DFT results

formula, symmetry, case, theory, result
Co4Ir2MoW, No. 38, +0.5% equibiaxial strain in (001), PBEsol, "density of states within about 0.2 eV of the Fermi level 0.789 states/eV per atom; spin polarisation near the Fermi level 6.78 %; largest spin moment on one atom 0.532 μB; energy relative to the unstrained cell 1.119 meV/atom; mean in-plane stress, positive in tension 2.859 GPa"
PtMn2Cr, No. 225, -, HSE06, density of states within about 0.2 eV of the Fermi level 0.606 states/eV per atom; spin polarisation near the Fermi level -74.78 %; largest spin moment on one atom 4.231 μB
Ni2AgCu2In, P3m1, -, PBEsol, density of states within about 0.2 eV of the Fermi level 0.490 states/eV per atom
Co4WTi5, No. 123, pressurized to 4 GPa, PBEsol, density of states within about 0.2 eV of the Fermi level 1.023 states/eV per atom; shear modulus (Hill average) 57.20 GPa; Young's modulus (Hill average) 157.4 GPa; elastic constant C11 269.8 GPa; elastic constant C12 218.4 GPa; elastic constant C13 149.1 GPa